First-principles data

We ran r²SCAN on P-for-Si substitution at the Σ3 (112)[11̄0] STGB of fluorite-structured CoSi₂ (0.96 solute atoms/nm²) (remark: the solute's site lies off the boundary plane) and found that its minimum P-Co distance is 2.15 Å, its minimum P-Si distance is 2.56 Å, its net Bader charge of the P solute atom is -0.48 e and its expansion normal to the boundary relative to the clean boundary is -0.01 Å.